At the PBEsol level, trigonal RbAu3PBr in P3m1 shows a bulk modulus of 16 GPa.
According to PET-OMat-S (machine-learned potential), orthorhombic Ti2Ta2CN in Cmmm (1 + 1 superlattice) has a bulk modulus of 221 GPa.
According to PBEsol, tetragonal ThGeTe in I4/mmm has a bulk modulus of 85 GPa.
When InSb (F-43m) is measured, the bulk modulus is 47 GPa (zincblende). According to AM05, InSb has a bulk modulus of 42 GPa.
At the PBEsol level, tetragonal IrPd in P4/mmm (1 + 1 superlattice) shows a bulk modulus of 295 GPa.
At the SevenNet-l3i5 (machine-learned potential) level, tetragonal Hf2SiGeO8 in I-4 shows a bulk modulus of 226 GPa.
According to PET-OMat-S (machine-learned potential), Co2Ni2SiGe3 in Pm (1 + 1 superlattice) has a bulk modulus of 153 GPa.
At the PET-OMat-S (machine-learned potential) level, tetragonal NiWNb2Mo4 in P4/mmm (1 + 1 superlattice) shows a bulk modulus of 216 GPa.